{"compound": "Mn substituting for Si at the (101) twin boundary in MnP-type NiSi", "system": "0.99 solute atoms per nm²", "method": "DFT (PBEsol)", "remark": "a lower structure may exist", "magnetic moment of the Mn solute [μB]": 3.58}
{"compound": "Mn impurity in a Σ3(110) twist boundary of BCC Mo", "system": "substitutional at Mo site, 2.37 solute atoms/nm²", "method": "DFT (r2SCAN)", "remark": "the functionals differ on the solute's moment", "magnetic moment of the Mn solute [μB]": 3.26}